{"formula": "MgScPtAu", "sg": "F-43m", "xc": "MACE-MPA-0 (machine-learned potential)", "formation energy from the elements [eV per atom]": -0.89}
{"formula": "Sr2MnO3Cl", "sg": "P4/nmm", "xc": "HISS", "magnetic moment per atom [μ_B/atom]": 0.57}
{"formula": "RaCoO6At", "sg": "P312", "case": "(11-20) slab, t_film = 5.2 Å", "xc": "LDA", "VBM depth below vacuum [eV]": 5.43}
{"formula": "Zr2BN", "sg": "Cmcm", "case": "(001) surface, 9.5 Å film", "xc": "r²SCAN", "electron work function [eV]": 3.19}
{"formula": "cubic Laves phase TaCr2", "case": "copper-on-tantalum substitution, 1 out of 8", "xc": "GGA-PBEsol", "density of electronic states g(E) within roughly 0.4 eV on either side of the Fermi level [states/eV per atom]": 0.857}
{"formula": "K2HgTe2", "sg": "C2/m", "case": "(110) slab, t_film = 14.6 Å", "xc": "MS-PBEl", "calculated minimum direct band gap [eV]": 2.024}
{"formula": "alpha-cristobalite BeF2", "sg": "P41212", "xc": "DSH", "calculated widest DOS gap near the Fermi level E_F [eV]": 15.72, "calculated E_LUMO − E_HOMO [eV]": 15.72}
{"formula": "IrCo4", "sg": "I4/m", "xc": "r²SCAN", "formation energy from the elements [eV per atom]": -0.01}
{"formula": "MgPd6Zn5", "sg": "Cmmm", "case": "neutral missing zinc atom (site 3 of 3), 36-atom supercell, referenced to the pure elements", "xc": "GGA-PBEsol", "E_f [eV]": 1.75}
{"formula": "Ca2Au3Zn4Al", "sg": "P-4m2", "case": "neutral aluminum on the gold site (5-fold site), 30-atom simulation cell", "xc": "r²SCAN", "average nearest-neighbor outward relaxation at the defect site [Å]": -0.033, "greatest distance moved by any host atom [Å]": 0.089}
{"formula": "Sr6In2NF", "sg": "Fm-3m", "case": "tin-on-indium substitution, 1 out of 8", "xc": "r²SCAN", "unit-cell edge length a [Å]": 10.56, "mean distance between the dopant and its 12 nearest neighbours [Å]": 3.692, "per-atom volume change ΔV/V_0 [%]": -0.564}
{"formula": "Ta6S11Br", "sg": "P3", "case": "distant dopant pair", "xc": "r2SCAN+D3(BJ)", "remark": "doubtful: the cells may differ in a second way, such as a distortion that only some of them made, so their differences needn't come from the stated change", "pair binding energy (negative = bound) [eV]": -0.297}
{"formula": "Cd3O2S", "sg": "Cc", "case": "(010) slab, t_film = 11.3 Å", "xc": "HSEsol", "calculated minimum direct band gap [eV]": 1.619}
{"formula": "Ge3Si4C3", "sg": "Cm", "case": "neutral missing germanium atom (next to 4 Si), 30-atom supercell, referenced to the pure elements", "xc": "SevenNet-l3i5 (machine-learned potential)", "E_f [eV]": -0.08}
{"formula": "hexagonal perovskite barium nickelate", "case": "cadmium-on-nickel substitution, 1 out of 6", "xc": "SOGGA", "remark": "doubtful: the moment doesn't fit the electron count, so bands are partly filled on this k-mesh", "calculated widest DOS gap near the Fermi level E_F [eV]": 1.076, "calculated E_LUMO − E_HOMO [eV]": 0.000}
{"formula": "Ti2TaNbCo12", "sg": "P4/mmm", "xc": "GGA-PBEsol", "density of electronic states g(E) within roughly 0.4 eV on either side of the Fermi level [states/eV per atom]": 1.244}
{"formula": "NaAg2PS4", "sg": "I-42m", "xc": "PET-OMat-S (machine-learned potential)", "cell volume per atom [Å³ per atom]": 22.9}
{"formula": "Cd2HfSnO6", "sg": "R3", "case": "aluminum-on-tin substitution, 1 out of 4", "xc": "HSE", "calculated widest DOS gap near the Fermi level E_F [eV]": 3.117, "calculated E_LUMO − E_HOMO [eV]": 0.329, "total magnetization of the cell [μB]": 1, "maximum spin magnetic moment on a single atom [μB]": 0.166}
{"formula": "In2Al3P5", "sg": "R3m", "case": "(11-20) slab, t_film = 8.0 Å", "xc": "r²SCAN", "VBM depth below vacuum [eV]": 5.79}
{"formula": "VPd2NiGe2", "sg": "P-4m2", "case": "(001) slab, t_film = 19.9 Å", "xc": "GGA-PBEsol", "density of electronic states g(E) within roughly 0.2 eV on either side of the Fermi level [states/eV per atom]": 0.856, "electron spin polarization in an energy window around E_F [%]": -4.60, "maximum spin magnetic moment on a single atom [μB]": 1.370}
{"formula": "Hf2TiCu4Si4", "sg": "C2/m", "case": "neutral copper on the silicon site (next to 2 Cu, 4 Hf, 1 Si and 2 Ti), 33-atom simulation cell", "xc": "r²SCAN", "density of electronic states g(E) within roughly 0.4 eV on either side of the Fermi level [states/eV per atom]": 0.383}
{"formula": "Ag4CdHgSi2Se2Te6", "sg": "Cm", "xc": "MACE-MPA-0+D3(BJ) (machine-learned potential)", "K_0 [GPa]": 44}
{"formula": "SrAuAs", "sg": "I4_1md", "case": "(110) slab, t_film = 4.6 Å", "xc": "LDA", "VBM depth below vacuum [eV]": 3.74}
{"formula": "LiBaInCl6", "sg": "P312", "case": "selenium-on-chlorine substitution, doped with 16.7% selenium", "xc": "r²SCAN", "total magnetization of the cell [μB]": 1, "maximum spin magnetic moment on a single atom [μB]": 0.606}